Computed values

* α-cristobalite SiO2(101) surface with 4.9 single silanol groups per nm², band of the C-H stretch of CH bonded to two C and Hf (10 modes per cell) at the reacting site before the step O-Hf(C5H5)2Cl* + H2O → O-Hf(C5H5)2(OH)* + HCl (earlier: HfCp2Cl2 binds at O-H and loses Cl as HCl), lateral cell size 1.6 nm²: rev-vdW-DF2 mean bond length ⟨r⟩ of the stretching bonds 1.089 angstrom